Simulation summary

DFT (PBEsol) run on Q³ α-cristobalite SiO2(101) surface (4.9 SiOH nm⁻²), band of the bend of OH bonded to Si (mixed with the motion of the slab's own bonds; Si-O stretch of OH bonded to Si; 2 modes per cell) at the reacting site before the step O-H* + RuCp2 → O-Ru(C5H5)* + CpH, slab model with a cell area of 1.6 nm² (remark: such values missed their lab check in r2SCAN+rVV10) finished: harmonic wavenumber (intensity-weighted mean) = 991 cm-1
DFT (PBEsol) run on (2×1) reconstruction of clean Si(001), band of the umbrella of CH3 bonded to Si (one mode per cell) at the reacting site after the step SiH3CH3(g) → SiH2CH3* + H* (at the two atoms of one dimer (bare Si and bare Ge)), slab model with a cell area of 2.4 nm² (remark: the product may have lower forms) finished: harmonic wavenumber = 1207 cm-1
DFT (PBEsol) run on β-Si3N4(0001) with 6.0 NH2 and 6.0 NH per nm², band of the wag of NH2 bonded to Si (3 modes per cell), 1.5 nm² cell (remark: such values missed their lab check in r2SCAN+rVV10; less sure, as it couples to atoms that were held) finished: harmonic wavenumber (intensity-weighted mean) = 569 cm-1